First-principles data

With HSE06, we obtain for Li4Ge4As3P (R3m, No. 160) a hole mass (harmonic mean over directions) of 0.353 m_e and a highest zone-centre vibration of the computed cell of 334.2 cm⁻¹.

With r²SCAN, we obtain for NaBaSeF (P4/nmm, No. 129) (remark: doubtful) a hole mass (harmonic mean over directions) of 1.036 m_e.

Calculations on CaAcGaO4 (I4mm, No. 107) with AM05 yield a hole mass (harmonic mean over directions) of 2.855 m_e.

Calculations on K2Mg2PSb (P4mm, No. 99) with PBEsol (remark: doubtful) yield a hole mass (harmonic mean over directions) of 0.555 m_e.

Calculations on Na2Sn2O5 (C2/m, No. 12) with BEEF-vdW (remark: doubtful) yield a hole mass (harmonic mean over directions) of 3.410 m_e.

Calculations on AlIn2B2As5 (Cm, No. 8) with PBEsol+D3(BJ) (remark: doubtful: the gap is so narrow that the bands may be inverted) yield a hole mass (harmonic mean over directions) of 0.068 m_e.

With r²SCAN, we obtain for Li2InAlSe2S2 (C2) a hole mass (harmonic mean over directions) of 1.298 m_e, a highest zone-centre vibration of the computed cell of 443.3 cm⁻¹ and an energy of mixing from Li2InAlSe4 and Li2InAlS4 in the I-42m structure of 2.445 meV/atom.

Calculations on Fr2AgAsCl6 (Fm-3m, No. 225) with PBEsol yield a hole mass (harmonic mean over directions) of 0.381 m_e, a shear modulus (Hill average) of 12.85 GPa, a Young's modulus (Hill average) of 34.10 GPa, an elastic constant C11 of 49.84 GPa and an elastic constant C12 of 24.39 GPa.

Calculations on Mg2Si2P3As (C2, No. 5) with PBEsol+D3 yield a hole mass (harmonic mean over directions) of 0.312 m_e.

Calculations on TlCdAsCl6 (P312) with PBEsol yield a hole mass (harmonic mean over directions) of 1.356 m_e, a shear modulus (Hill average) of 6.83 GPa, a Young's modulus (Hill average) of 18.33 GPa, an elastic constant C11 of 36.39 GPa and an elastic constant C12 of 20.45 GPa.

Calculations on Be4CdTe5 (I-4m2, No. 119) with LDA yield a hole mass (harmonic mean over directions) of 0.307 m_e.

With r2SCAN-L, we obtain for Sr2SeH2 (I4/mmm) a hole mass (harmonic mean over directions) of 0.981 m_e.

Calculations on LiAgSc2S4 (I-4, No. 82) with r2SCAN+D3(BJ)-ATM yield a hole mass (harmonic mean over directions) of 1.937 m_e.

Calculations on SiGeS2Se2 (P21) with BEEF-vdW (remark: doubtful) yield a hole mass (harmonic mean over directions) of 2.092 m_e.

With PBEsol, we obtain for KTlS (P3m1) a hole mass (harmonic mean over directions) of 1.034 m_e, a shear modulus (Hill average) of 8.90 GPa, a Young's modulus (Hill average) of 23.08 GPa, an elastic constant C11 of 32.25 GPa and an elastic constant C12 of 11.04 GPa.

With AK13, we obtain for CsMg2Cd2As3 (P4mm) a hole mass (harmonic mean over directions) of 0.733 m_e.